Simulation summary

Calculations on the etch step (*O)3Si(OH) + H2O(g) → (*O)2Si(OH)2 + *OH (H2O breaking the Si-O back bond) on amorphous SiO₂ with a free OH density of 1.4 nm⁻² (Si site with initial Si-O bond lengths of 1.62, 1.63, 1.65 and 1.66 Å, cleavage of the 1.66 Å bond, 1.45 nm² surface cell) with HSE06-D3(BJ)//r2SCAN+rVV10 (remark: r2SCAN+rVV10 missed its lab check on barriers; one patch of a glass that a learned potential made; one site of one small amorphous model; the surface is metastable, as it has a lower form) yield an activation barrier (from the adsorbed state) of 0.62 eV, a transition-state energy (relative to the separated reactants) of -0.07 eV and a reverse barrier of 1.65 eV.